With DFT (r2SCAN), we obtain for a Va_Sr-Hᵢ pair in antiferrodistortive STO (charge -1, Cs symmetry, atom: the defect's H, with 1 O as neighbours) (remark: the perfect host has unstable modes in r2SCAN) a d(H···O) to the closest acceptor that O–H points towards of 2.57 angstrom, a R(O···O) to the nearest acceptor faced by the O–H group of 2.75 angstrom and an O-H···O angle to the nearest acceptor that the O-H bond points toward of 90 deg.